Relaxed structures from a DFT study of CH3CHI adsorbed on Ir(111) precovered with 2.9 CH2CHCH2 per nm²

They can include metastable forms and reference structures, such as a clean host or a free molecule. Learned potentials proposed many of the starting structures, and made any amorphous part.

A slab (C11H19IIr96), relaxed in rev-vdW-DF2 with the first 64 atoms held:
127
Lattice="10.9144 0 0 -5.4572 9.4522 0 0 0 27.5" pbc="T T F"
Ir 1.364 0.788 6
Ir 4.093 0.788 6
Ir 6.822 0.788 6
Ir 9.55 0.788 6
Ir 0 3.151 6
Ir 2.729 3.151 6
Ir 5.457 3.151 6
Ir 8.186 3.151 6
Ir -1.364 5.514 6
Ir 1.364 5.514 6
Ir 4.093 5.514 6
Ir 6.822 5.514 6
Ir -2.729 7.877 6
Ir 0 7.877 6
Ir 2.729 7.877 6
Ir 5.457 7.877 6
Ir 0 0 8.228
Ir 2.729 0 8.228
Ir 5.457 0 8.228
Ir 8.186 0 8.228
Ir -1.364 2.363 8.228
Ir 1.364 2.363 8.228
Ir 4.093 2.363 8.228
Ir 6.822 2.363 8.228
Ir -2.729 4.726 8.228
Ir 0 4.726 8.228
Ir 2.729 4.726 8.228
Ir 5.457 4.726 8.228
Ir -4.093 7.089 8.228
Ir -1.364 7.089 8.228
Ir 1.364 7.089 8.228
Ir 4.093 7.089 8.228
Ir 0 1.575 10.456
Ir 2.729 1.575 10.456
Ir 5.457 1.575 10.456
Ir 8.186 1.575 10.456
Ir -1.364 3.938 10.456
Ir 1.364 3.938 10.456
Ir 4.093 3.938 10.456
Ir 6.822 3.938 10.456
Ir -2.729 6.301 10.456
Ir 0 6.301 10.456
Ir 2.729 6.301 10.456
Ir 5.457 6.301 10.456
Ir -4.093 8.665 10.456
Ir -1.364 8.665 10.456
Ir 1.364 8.665 10.456
Ir 4.093 8.665 10.456
Ir 1.364 0.788 12.684
Ir 4.093 0.788 12.684
Ir 6.822 0.788 12.684
Ir 9.55 0.788 12.684
Ir 0 3.151 12.684
Ir 2.729 3.151 12.684
Ir 5.457 3.151 12.684
Ir 8.186 3.151 12.684
Ir -1.364 5.514 12.684
Ir 1.364 5.514 12.684
Ir 4.093 5.514 12.684
Ir 6.822 5.514 12.684
Ir -2.729 7.877 12.684
Ir 0 7.877 12.684
Ir 2.729 7.877 12.684
Ir 5.457 7.877 12.684
Ir 0.009 0 14.919
Ir -1.351 2.362 14.917
Ir 1.366 2.363 14.903
Ir 4.102 2.364 14.906
Ir 6.821 2.365 14.925
Ir 0.007 4.72 14.897
Ir 2.734 4.727 14.916
Ir 5.466 4.718 14.906
Ir 8.188 4.713 14.925
Ir -4.088 7.093 14.936
Ir -1.367 7.073 14.885
Ir 1.372 7.091 14.911
Ir 4.096 7.079 14.897
Ir -2.742 9.444 14.895
Ir 0.009 9.445 14.915
Ir 2.721 9.451 14.904
Ir 2.739 1.541 17.016
Ir -0.01 6.322 17.029
Ir 5.419 6.299 17.048
Ir -1.376 8.629 17.046
Ir 4.072 8.648 17.046
Ir 5.467 1.556 17.134
Ir 8.204 1.575 17.051
Ir -1.317 3.931 17.142
Ir 1.38 3.948 17.127
Ir 4.095 3.906 17.142
Ir 6.794 3.955 17.143
Ir 0.014 1.572 17.151
Ir -2.695 6.265 17.181
Ir 2.717 6.315 17.161
Ir -4.084 8.629 17.313
Ir 1.386 8.671 17.267
C 3.413 3.618 19.137
C 2.108 4.328 19.126
C 0.245 1.281 19.246
C -1.493 4.422 19.196
C 6.953 4.599 19.179
C -2.669 5.336 19.168
C 2.302 5.8 19.183
C 1.307 8.747 19.308
C -4.951 9.288 19.304
H 3.286 2.553 19.39
C -3.661 8.708 19.435
H 6.095 5.225 19.475
H 5.108 8.642 19.52
H 1.083 1.881 19.624
H -0.578 4.903 19.57
H 1.416 6.325 19.559
H -0.692 1.578 19.735
H -1.678 3.481 19.741
H 0.606 8.002 19.709
H -2.81 9.354 19.671
I 5.508 1.145 19.779
H 6.966 3.672 19.778
H 1.319 3.919 19.783
H 4.179 4.066 19.796
H 3.192 6.088 19.769
H -2.585 6.212 19.833
H 8.532 0.383 19.921
H -3.6 7.707 19.861
H 3.202 8.064 20.026
C 2.529 8.919 20.182
H 2.268 8.954 21.254

A slab (C11H19IIr96), relaxed in rev-vdW-DF2 with the first 64 atoms held:
127
Lattice="10.9144 0 0 -5.4572 9.4522 0 0 0 27.5" pbc="T T F"
Ir 1.364 0.788 6
Ir 4.093 0.788 6
Ir 6.822 0.788 6
Ir 9.55 0.788 6
Ir 0 3.151 6
Ir 2.729 3.151 6
Ir 5.457 3.151 6
Ir 8.186 3.151 6
Ir -1.364 5.514 6
Ir 1.364 5.514 6
Ir 4.093 5.514 6
Ir 6.822 5.514 6
Ir -2.729 7.877 6
Ir 0 7.877 6
Ir 2.729 7.877 6
Ir 5.457 7.877 6
Ir 0 0 8.228
Ir 2.729 0 8.228
Ir 5.457 0 8.228
Ir 8.186 0 8.228
Ir -1.364 2.363 8.228
Ir 1.364 2.363 8.228
Ir 4.093 2.363 8.228
Ir 6.822 2.363 8.228
Ir -2.729 4.726 8.228
Ir 0 4.726 8.228
Ir 2.729 4.726 8.228
Ir 5.457 4.726 8.228
Ir -4.093 7.089 8.228
Ir -1.364 7.089 8.228
Ir 1.364 7.089 8.228
Ir 4.093 7.089 8.228
Ir 0 1.575 10.456
Ir 2.729 1.575 10.456
Ir 5.457 1.575 10.456
Ir 8.186 1.575 10.456
Ir -1.364 3.938 10.456
Ir 1.364 3.938 10.456
Ir 4.093 3.938 10.456
Ir 6.822 3.938 10.456
Ir -2.729 6.301 10.456
Ir 0 6.301 10.456
Ir 2.729 6.301 10.456
Ir 5.457 6.301 10.456
Ir -4.093 8.665 10.456
Ir -1.364 8.665 10.456
Ir 1.364 8.665 10.456
Ir 4.093 8.665 10.456
Ir 1.364 0.788 12.684
Ir 4.093 0.788 12.684
Ir 6.822 0.788 12.684
Ir 9.55 0.788 12.684
Ir 0 3.151 12.684
Ir 2.729 3.151 12.684
Ir 5.457 3.151 12.684
Ir 8.186 3.151 12.684
Ir -1.364 5.514 12.684
Ir 1.364 5.514 12.684
Ir 4.093 5.514 12.684
Ir 6.822 5.514 12.684
Ir -2.729 7.877 12.684
Ir 0 7.877 12.684
Ir 2.729 7.877 12.684
Ir 5.457 7.877 12.684
Ir 5.459 0.001 14.915
Ir 1.368 2.349 14.887
Ir 6.805 2.346 14.901
Ir -1.36 2.368 14.93
Ir -2.722 4.72 14.927
Ir 0.003 4.716 14.882
Ir 2.74 4.72 14.913
Ir 5.451 4.716 14.89
Ir -4.074 7.083 14.925
Ir -1.36 7.085 14.882
Ir 1.372 7.083 14.928
Ir 4.098 7.086 14.905
Ir -2.73 9.447 14.885
Ir 2.732 9.442 14.911
Ir 5.458 9.446 14.911
Ir 4.099 2.378 14.953
Ir 8.151 1.584 17.042
Ir 1.356 3.898 17.033
Ir 0.009 6.292 17.04
Ir 5.464 6.275 17.021
Ir -1.388 8.657 17.037
Ir 2.698 1.554 17.055
Ir 6.805 3.902 17.051
Ir 2.73 6.281 17.134
Ir 1.375 8.65 17.137
Ir 4.122 8.662 17.14
Ir -0.012 1.579 17.161
Ir -1.353 3.907 17.181
Ir -2.741 6.297 17.179
Ir -4.071 8.637 17.164
Ir 5.443 1.535 17.291
Ir 4.097 3.938 17.35
C 4.856 9.072 19.143
C -0.519 1.102 19.174
C -1.336 5.496 19.24
C 2.749 5.93 19.226
C -4.712 8.445 19.181
C 5.411 1.326 19.308
C -1.273 4.067 19.318
C 3.296 4.562 19.326
H -0.393 6.066 19.321
C -2.558 6.244 19.311
C 4.701 4.359 19.389
H 9.444 1.565 19.471
H 5.325 5.256 19.489
H 6.166 7.393 19.491
H 1.733 6.002 19.636
H -0.325 3.653 19.672
H 2.627 3.775 19.691
H 3.404 6.676 19.7
H -2.455 7.267 19.682
H 3.625 0.184 19.757
H 0.307 1.495 19.797
H 6.112 2.008 19.809
H 8.758 3.586 19.756
H 7.514 5.698 19.754
H 4.09 8.622 19.799
I 1.197 8.862 19.789
H -3.982 8.995 19.803
H 3.429 1.931 19.893
H 5.104 3.497 19.913
C 4.132 1.103 20.089
H 4.309 1.043 21.177

A slab (C11H19IIr96), relaxed in rev-vdW-DF2 with the first 64 atoms held:
127
Lattice="10.9144 0 0 -5.4572 9.4522 0 0 0 27.5" pbc="T T F"
Ir 1.364 0.788 6
Ir 4.093 0.788 6
Ir 6.822 0.788 6
Ir 9.55 0.788 6
Ir 0 3.151 6
Ir 2.729 3.151 6
Ir 5.457 3.151 6
Ir 8.186 3.151 6
Ir -1.364 5.514 6
Ir 1.364 5.514 6
Ir 4.093 5.514 6
Ir 6.822 5.514 6
Ir -2.729 7.877 6
Ir 0 7.877 6
Ir 2.729 7.877 6
Ir 5.457 7.877 6
Ir 0 0 8.228
Ir 2.729 0 8.228
Ir 5.457 0 8.228
Ir 8.186 0 8.228
Ir -1.364 2.363 8.228
Ir 1.364 2.363 8.228
Ir 4.093 2.363 8.228
Ir 6.822 2.363 8.228
Ir -2.729 4.726 8.228
Ir 0 4.726 8.228
Ir 2.729 4.726 8.228
Ir 5.457 4.726 8.228
Ir -4.093 7.089 8.228
Ir -1.364 7.089 8.228
Ir 1.364 7.089 8.228
Ir 4.093 7.089 8.228
Ir 0 1.575 10.456
Ir 2.729 1.575 10.456
Ir 5.457 1.575 10.456
Ir 8.186 1.575 10.456
Ir -1.364 3.938 10.456
Ir 1.364 3.938 10.456
Ir 4.093 3.938 10.456
Ir 6.822 3.938 10.456
Ir -2.729 6.301 10.456
Ir 0 6.301 10.456
Ir 2.729 6.301 10.456
Ir 5.457 6.301 10.456
Ir -4.093 8.665 10.456
Ir -1.364 8.665 10.456
Ir 1.364 8.665 10.456
Ir 4.093 8.665 10.456
Ir 1.364 0.788 12.684
Ir 4.093 0.788 12.684
Ir 6.822 0.788 12.684
Ir 9.55 0.788 12.684
Ir 0 3.151 12.684
Ir 2.729 3.151 12.684
Ir 5.457 3.151 12.684
Ir 8.186 3.151 12.684
Ir -1.364 5.514 12.684
Ir 1.364 5.514 12.684
Ir 4.093 5.514 12.684
Ir 6.822 5.514 12.684
Ir -2.729 7.877 12.684
Ir 0 7.877 12.684
Ir 2.729 7.877 12.684
Ir 5.457 7.877 12.684
Ir -1.343 2.363 14.911
Ir 1.361 2.373 14.902
Ir 4.101 2.362 14.914
Ir 6.826 2.359 14.893
Ir -2.712 4.724 14.931
Ir -0.001 4.713 14.926
Ir 2.733 4.727 14.909
Ir 5.457 4.729 14.906
Ir -1.366 7.074 14.884
Ir 1.373 7.086 14.926
Ir 4.097 7.075 14.916
Ir 6.813 7.081 14.923
Ir -5.451 9.45 14.919
Ir -2.734 9.446 14.887
Ir 0.011 9.441 14.905
Ir 2.733 9.435 14.903
Ir 2.732 1.54 17.029
Ir 8.182 1.552 17.034
Ir 6.82 3.909 17.037
Ir -0.04 6.32 17.05
Ir -1.352 8.649 17.034
Ir 0.022 1.567 17.143
Ir 5.475 1.553 17.139
Ir 1.397 3.947 17.133
Ir 4.11 3.893 17.135
Ir 2.712 6.311 17.146
Ir 5.452 6.257 17.148
Ir 4.107 8.646 17.051
Ir -4.07 8.685 17.143
Ir -2.738 6.33 17.19
Ir -1.382 3.947 17.285
Ir 1.399 8.66 17.283
C 3.45 3.632 19.139
C 2.148 4.343 19.125
C -0.18 1.804 19.248
C 2.325 5.814 19.176
C 6.073 6.102 19.188
C -3.533 6.818 19.176
C -3.698 8.299 19.198
C -1.32 2.726 19.266
C 1.367 8.751 19.308
H 8.608 2.252 19.388
H 3.323 2.57 19.405
C -1.316 4.14 19.431
H 6.154 5.049 19.502
H 1.433 6.333 19.549
H -2.807 8.839 19.551
H -0.42 0.821 19.669
H 0.747 2.19 19.683
H 0.611 8.072 19.727
I 5.663 1.264 19.797
H 1.381 3.935 19.803
H 4.22 4.09 19.787
H -2.242 4.58 19.805
H -0.411 4.649 19.768
H 3.211 6.115 19.757
H -2.741 6.426 19.836
H 5.293 6.611 19.782
H -4.59 8.635 19.751
H 3.307 8.044 19.894
H 8.594 0.341 20.012
C 2.608 8.848 20.169
H 2.371 8.756 21.243

A slab (C11H19IIr96), relaxed in rev-vdW-DF2 with the first 64 atoms held:
127
Lattice="10.9144 0 0 -5.4572 9.4522 0 0 0 27.5" pbc="T T F"
Ir 1.364 0.788 6
Ir 4.093 0.788 6
Ir 6.822 0.788 6
Ir 9.55 0.788 6
Ir 0 3.151 6
Ir 2.729 3.151 6
Ir 5.457 3.151 6
Ir 8.186 3.151 6
Ir -1.364 5.514 6
Ir 1.364 5.514 6
Ir 4.093 5.514 6
Ir 6.822 5.514 6
Ir -2.729 7.877 6
Ir 0 7.877 6
Ir 2.729 7.877 6
Ir 5.457 7.877 6
Ir 0 0 8.228
Ir 2.729 0 8.228
Ir 5.457 0 8.228
Ir 8.186 0 8.228
Ir -1.364 2.363 8.228
Ir 1.364 2.363 8.228
Ir 4.093 2.363 8.228
Ir 6.822 2.363 8.228
Ir -2.729 4.726 8.228
Ir 0 4.726 8.228
Ir 2.729 4.726 8.228
Ir 5.457 4.726 8.228
Ir -4.093 7.089 8.228
Ir -1.364 7.089 8.228
Ir 1.364 7.089 8.228
Ir 4.093 7.089 8.228
Ir 0 1.575 10.456
Ir 2.729 1.575 10.456
Ir 5.457 1.575 10.456
Ir 8.186 1.575 10.456
Ir -1.364 3.938 10.456
Ir 1.364 3.938 10.456
Ir 4.093 3.938 10.456
Ir 6.822 3.938 10.456
Ir -2.729 6.301 10.456
Ir 0 6.301 10.456
Ir 2.729 6.301 10.456
Ir 5.457 6.301 10.456
Ir -4.093 8.665 10.456
Ir -1.364 8.665 10.456
Ir 1.364 8.665 10.456
Ir 4.093 8.665 10.456
Ir 1.364 0.788 12.684
Ir 4.093 0.788 12.684
Ir 6.822 0.788 12.684
Ir 9.55 0.788 12.684
Ir 0 3.151 12.684
Ir 2.729 3.151 12.684
Ir 5.457 3.151 12.684
Ir 8.186 3.151 12.684
Ir -1.364 5.514 12.684
Ir 1.364 5.514 12.684
Ir 4.093 5.514 12.684
Ir 6.822 5.514 12.684
Ir -2.729 7.877 12.684
Ir 0 7.877 12.684
Ir 2.729 7.877 12.684
Ir 5.457 7.877 12.684
Ir 5.463 0.002 14.916
Ir 6.812 2.345 14.895
Ir -1.359 2.37 14.933
Ir 1.358 2.352 14.887
Ir 4.095 2.358 14.916
Ir -2.717 4.722 14.921
Ir 0.008 4.725 14.882
Ir 2.738 4.726 14.916
Ir 5.45 4.718 14.885
Ir -4.075 7.079 14.928
Ir -1.353 7.083 14.887
Ir 4.087 7.088 14.917
Ir -2.73 9.443 14.882
Ir 2.741 9.438 14.913
Ir 5.459 9.444 14.913
Ir 1.386 7.087 14.958
Ir 2.696 1.558 17.04
Ir 8.152 1.591 17.042
Ir 1.361 3.89 17.034
Ir 6.806 3.912 17.046
Ir 0.012 6.307 17.047
Ir 5.472 6.271 17.022
Ir -1.382 8.657 17.039
Ir 4.125 8.669 17.141
Ir -0.007 1.582 17.167
Ir 5.422 1.56 17.247
Ir -1.354 3.912 17.184
Ir 4.103 3.927 17.151
Ir -2.74 6.297 17.181
Ir -4.066 8.639 17.152
Ir 1.378 8.668 17.158
Ir 2.725 6.256 17.329
C 4.881 9.078 19.146
C -0.48 1.107 19.184
C 4.17 4.358 19.235
C -4.692 8.444 19.173
C 5.304 1.46 19.276
C -1.31 4.049 19.323
C -1.385 5.478 19.257
C 3.582 5.713 19.315
H -0.448 6.055 19.338
C -2.61 6.218 19.317
C 2.169 5.866 19.379
H 9.496 1.579 19.5
H 1.583 4.944 19.5
H 6.186 7.391 19.478
H 5.206 4.327 19.599
H 3.203 1.665 19.702
H -0.366 3.636 19.69
H 8.718 3.555 19.741
H 7.449 5.668 19.73
H 4.212 6.532 19.674
H -2.516 7.238 19.701
H -1.696 9.444 19.706
H 0.362 1.485 19.793
H 5.8 2.304 19.774
H 3.552 3.615 19.757
H 4.123 8.633 19.818
H -3.955 8.988 19.79
I 1.376 9.28 19.798
H 1.738 6.733 19.881
C 4.048 1.014 19.999
H 4.159 1.059 21.097

A slab (C11H19IIr96), relaxed in rev-vdW-DF2 with the first 64 atoms held:
127
Lattice="10.9144 0 0 -5.4572 9.4522 0 0 0 27.5" pbc="T T F"
Ir 1.364 0.788 6
Ir 4.093 0.788 6
Ir 6.822 0.788 6
Ir 9.55 0.788 6
Ir 0 3.151 6
Ir 2.729 3.151 6
Ir 5.457 3.151 6
Ir 8.186 3.151 6
Ir -1.364 5.514 6
Ir 1.364 5.514 6
Ir 4.093 5.514 6
Ir 6.822 5.514 6
Ir -2.729 7.877 6
Ir 0 7.877 6
Ir 2.729 7.877 6
Ir 5.457 7.877 6
Ir 0 0 8.228
Ir 2.729 0 8.228
Ir 5.457 0 8.228
Ir 8.186 0 8.228
Ir -1.364 2.363 8.228
Ir 1.364 2.363 8.228
Ir 4.093 2.363 8.228
Ir 6.822 2.363 8.228
Ir -2.729 4.726 8.228
Ir 0 4.726 8.228
Ir 2.729 4.726 8.228
Ir 5.457 4.726 8.228
Ir -4.093 7.089 8.228
Ir -1.364 7.089 8.228
Ir 1.364 7.089 8.228
Ir 4.093 7.089 8.228
Ir 0 1.575 10.456
Ir 2.729 1.575 10.456
Ir 5.457 1.575 10.456
Ir 8.186 1.575 10.456
Ir -1.364 3.938 10.456
Ir 1.364 3.938 10.456
Ir 4.093 3.938 10.456
Ir 6.822 3.938 10.456
Ir -2.729 6.301 10.456
Ir 0 6.301 10.456
Ir 2.729 6.301 10.456
Ir 5.457 6.301 10.456
Ir -4.093 8.665 10.456
Ir -1.364 8.665 10.456
Ir 1.364 8.665 10.456
Ir 4.093 8.665 10.456
Ir 1.364 0.788 12.684
Ir 4.093 0.788 12.684
Ir 6.822 0.788 12.684
Ir 9.55 0.788 12.684
Ir 0 3.151 12.684
Ir 2.729 3.151 12.684
Ir 5.457 3.151 12.684
Ir 8.186 3.151 12.684
Ir -1.364 5.514 12.684
Ir 1.364 5.514 12.684
Ir 4.093 5.514 12.684
Ir 6.822 5.514 12.684
Ir -2.729 7.877 12.684
Ir 0 7.877 12.684
Ir 2.729 7.877 12.684
Ir 5.457 7.877 12.684
Ir -1.343 2.362 14.931
Ir 1.363 2.368 14.9
Ir 4.091 2.359 14.913
Ir 6.816 2.359 14.928
Ir 0.007 4.713 14.899
Ir 2.736 4.723 14.92
Ir 5.464 4.714 14.913
Ir 8.185 4.717 14.925
Ir -4.09 7.092 14.935
Ir -1.364 7.077 14.895
Ir 1.377 7.083 14.911
Ir 4.1 7.071 14.894
Ir -2.734 9.449 14.878
Ir 0.011 9.442 14.905
Ir 2.726 9.442 14.895
Ir -5.446 9.451 14.929
Ir 8.197 1.534 17.04
Ir 2.736 1.557 17.024
Ir -0.006 6.308 17.022
Ir -1.363 8.636 17.041
Ir 5.462 1.549 17.131
Ir 4.11 3.913 17.142
Ir 5.446 6.28 17.058
Ir 4.084 8.624 17.051
Ir -0.026 1.581 17.182
Ir 1.391 3.935 17.155
Ir 6.829 3.905 17.15
Ir -1.363 3.954 17.183
Ir -2.7 6.309 17.152
Ir 2.717 6.313 17.16
Ir -4.094 8.624 17.18
Ir 1.395 8.657 17.25
C 2.183 4.348 19.147
C 7.456 3.727 19.184
C 3.581 3.836 19.184
C -2.135 4.413 19.175
C 2.171 5.829 19.165
C -2.292 5.896 19.202
C 1.247 0.736 19.266
C 0.024 1.484 19.322
C 1.289 8.697 19.276
C -4.106 8.755 19.321
H 2.186 1.303 19.359
H 1.177 6.207 19.435
H 7.514 2.676 19.497
H 3.643 2.824 19.6
H -1.398 6.434 19.554
I 5.167 0.858 19.728
H 10.078 0.932 19.702
H 0.1 2.497 19.721
H 4.282 4.492 19.729
H 0.708 7.866 19.686
H 5.937 8.223 19.72
H -3.15 8.382 19.7
H 1.467 3.855 19.829
H -1.361 3.992 19.843
H 6.678 4.245 19.775
H -3.179 6.226 19.767
H 2.942 6.279 19.814
H 3.313 8.4 19.903
H 8.243 0.64 19.976
C 2.462 9.058 20.156
H 2.231 8.942 21.229

A slab (C9H15Ir96), relaxed in rev-vdW-DF2 with the first 64 atoms held:
120
Lattice="10.9144 0 0 -5.4572 9.4522 0 0 0 27.5" pbc="T T F"
Ir 1.364 0.788 6
Ir 4.093 0.788 6
Ir 6.822 0.788 6
Ir 9.55 0.788 6
Ir 0 3.151 6
Ir 2.729 3.151 6
Ir 5.457 3.151 6
Ir 8.186 3.151 6
Ir -1.364 5.514 6
Ir 1.364 5.514 6
Ir 4.093 5.514 6
Ir 6.822 5.514 6
Ir -2.729 7.877 6
Ir 0 7.877 6
Ir 2.729 7.877 6
Ir 5.457 7.877 6
Ir 0 0 8.228
Ir 2.729 0 8.228
Ir 5.457 0 8.228
Ir 8.186 0 8.228
Ir -1.364 2.363 8.228
Ir 1.364 2.363 8.228
Ir 4.093 2.363 8.228
Ir 6.822 2.363 8.228
Ir -2.729 4.726 8.228
Ir 0 4.726 8.228
Ir 2.729 4.726 8.228
Ir 5.457 4.726 8.228
Ir -4.093 7.089 8.228
Ir -1.364 7.089 8.228
Ir 1.364 7.089 8.228
Ir 4.093 7.089 8.228
Ir 0 1.575 10.456
Ir 2.729 1.575 10.456
Ir 5.457 1.575 10.456
Ir 8.186 1.575 10.456
Ir -1.364 3.938 10.456
Ir 1.364 3.938 10.456
Ir 4.093 3.938 10.456
Ir 6.822 3.938 10.456
Ir -2.729 6.301 10.456
Ir 0 6.301 10.456
Ir 2.729 6.301 10.456
Ir 5.457 6.301 10.456
Ir -4.093 8.665 10.456
Ir -1.364 8.665 10.456
Ir 1.364 8.665 10.456
Ir 4.093 8.665 10.456
Ir 1.364 0.788 12.684
Ir 4.093 0.788 12.684
Ir 6.822 0.788 12.684
Ir 9.55 0.788 12.684
Ir 0 3.151 12.684
Ir 2.729 3.151 12.684
Ir 5.457 3.151 12.684
Ir 8.186 3.151 12.684
Ir -1.364 5.514 12.684
Ir 1.364 5.514 12.684
Ir 4.093 5.514 12.684
Ir 6.822 5.514 12.684
Ir -2.729 7.877 12.684
Ir 0 7.877 12.684
Ir 2.729 7.877 12.684
Ir 5.457 7.877 12.684
Ir 0.014 0.002 14.922
Ir 8.199 0.007 14.888
Ir -1.344 2.369 14.924
Ir 1.368 2.363 14.915
Ir 4.094 2.371 14.895
Ir 6.835 2.381 14.9
Ir -2.723 4.718 14.932
Ir 0.009 4.715 14.905
Ir 2.738 4.723 14.924
Ir 5.468 4.721 14.911
Ir -4.086 7.09 14.939
Ir -1.376 7.068 14.894
Ir 1.371 7.073 14.895
Ir 4.104 7.075 14.9
Ir -2.749 9.439 14.907
Ir -0.005 9.448 14.899
Ir 2.761 1.546 17.035
Ir -0.001 6.329 17.037
Ir 5.475 1.547 17.066
Ir 8.177 1.566 17.059
Ir -1.31 3.934 17.142
Ir 5.42 6.299 17.051
Ir -1.348 8.654 17.066
Ir 1.364 8.683 17.065
Ir 4.049 8.659 17.052
Ir 0.009 1.574 17.154
Ir 4.11 3.89 17.158
Ir 6.793 3.933 17.156
Ir 1.399 3.951 17.16
Ir -2.7 6.262 17.187
Ir 2.709 6.338 17.162
Ir -4.089 8.632 17.296
C 3.493 3.706 19.189
C -1.48 4.421 19.199
C 2.165 4.388 19.161
C 6.961 4.558 19.193
C -2.671 5.312 19.175
C 2.294 5.876 19.201
C 0.154 1.259 19.254
C -5.038 9.268 19.293
C -3.746 8.689 19.432
H 3.442 2.651 19.5
H 6.101 5.174 19.496
H 1.387 6.395 19.541
H 5.01 8.62 19.482
H -0.573 4.916 19.571
H -0.81 1.528 19.702
H 0.973 1.864 19.666
H -1.647 3.475 19.738
H -2.904 9.338 19.693
H 6.983 3.623 19.779
H 1.377 3.954 19.803
H 4.258 4.229 19.788
H -2.601 6.197 19.83
H 3.167 6.235 19.773
H -3.687 7.682 19.846
